{"formula": "TiGe2O6", "sg": "Pnnm, orthorhombic", "xc": "DD-r2SCANH with spin-orbit coupling", "excess of the least direct gap over the band gap by DD-r2SCANH [eV]": 0.00}
{"formula": "LaBO3", "sg": "R-3c", "xc": "DD-r2SCANH with spin-orbit coupling", "excess of the least direct gap over the band gap by DD-r2SCANH [eV]": 0.00}
{"formula": "SrTh4O9", "sg": "I-4, tetragonal", "xc": "DD-r2SCANH with spin-orbit coupling", "excess of the least direct gap over the band gap by DD-r2SCANH [eV]": 0.17}
{"formula": "K2Sr(SO4)2", "sg": "R-3m, rhombohedral", "xc": "DD-r2SCANH with spin-orbit coupling", "excess of the least direct gap over the band gap by DD-r2SCANH [eV]": 0.00}